{"compound": "Co(tmeda)Cl adsorbed on Co/Si-terminated CoSi2(110)", "system": "tmeda: tetramethylethylenediamine", "method": "r2SCAN+rVV10//rev-vdW-DF2", "remark": "the same calculation in rev-vdW-DF2 missed its lab check; some starts fell apart, so it may be short-lived", "formation energy relative to Co(s), CH₄(g), NH₃(g), HCl(g) and H₂(g) [eV]": 3.65}
{"compound": "SiCl₃ adsorbed on Si-terminated TaSi₂(101̄2) with 7.9 × 10¹⁴ atoms/cm² of predeposited Si", "system": "simulation cell of 1.53 nm² in the surface plane", "method": "optB88-vdW//rev-vdW-DF2", "remark": "the same calculation in rev-vdW-DF2 missed its lab check on clean surfaces", "formation energy taking HCl(g), SiH₄(g) and H₂(g) as reference states [eV]": -3.09, "coverage-induced change in adsorption energy from the clean surface (positive if weaker) [eV]": 0.30}
{"compound": "oxygen vacancy in amorphous indium–gallium–tin oxide (In:Ga:Sn atomic ratio 4:1:1)", "system": "averaged over sites, EF = CBM, ½O₂ reference", "method": "HSE06 (relaxed in HSE06)", "remark": "a learned potential made the glass; not checked against measurements", "formation energy at charge +2 [eV]": 2.34}
{"compound": "Ga on Si's site near the interface of SiO2 on Si(001) (model 3)", "system": "1.6 Å into the amorphous SiO2 from interface 2, at a site bonded to 4 O, Fermi level at the VBM of Si, against α-Ga and Si", "method": "HISS", "remark": "one site in one model; a hybrid's energy for a metal is a doubtful reference; not checked against measurements", "formation energy of the defect with charge q = -1 [eV]": 3.85}
{"compound": "interstitial O near the interface of Al2O3 on cation-terminated In0.5Ga0.5As(001)", "system": "0.7 Å into the In0.5Ga0.5As from interface 2, the lower cation-terminated (001) face of In0.5Ga0.5As against Al2O3, bonded to 1 As + 1 In at charge +2, bonded to 1 Al + 1 Ga + 1 In at charge -2, Fermi level at the VBM of In0.5Ga0.5As, against O2 molecules", "method": "HISS", "remark": "one site in one model; not checked against measurements", "formation energy of the defect with charge q = +2 [eV]": -0.47, "formation energy of the defect with charge q = +1 [eV]": -0.99, "formation energy of the defect with charge q = 0 [eV]": -1.47}
{"compound": "NH₂NH adsorbed on Mo(110) with a precoverage of 7.1 CO nm⁻²", "system": "simulation cell of 1.12 nm² in the surface plane", "method": "RPBE//rev-vdW-DF2", "remark": "the same calculation in rev-vdW-DF2 missed its lab check on clean surfaces", "energy of formation from NH₃(g) and H₂(g) [eV]": 0.61, "coverage-induced change in adsorption energy from the clean surface (positive if weaker) [eV]": 0.05}
{"compound": "CHCCHCH(O)CC/Rh(100)", "method": "RPBE//rev-vdW-DF2", "remark": "the same calculation in rev-vdW-DF2 missed its lab check", "formation energy taking CH₄(g), H₂O(g) and H₂(g) as reference states [eV]": 9.12}
{"compound": "SiHCl₂ on CH₃O-covered, Si-terminated NbSi₂(101̄2) (CH₃O coverage 7.8 nm⁻²)", "system": "simulation cell of 1.53 nm² in the surface plane", "method": "RPBE//rev-vdW-DF2", "remark": "the same calculation in rev-vdW-DF2 missed its lab check on clean surfaces; the surface itself rearranges", "formation energy taking HCl(g), SiH₄(g) and H₂(g) as reference states [eV]": 0.79, "coverage-induced change in adsorption energy from the clean surface (positive if weaker) [eV]": 2.35}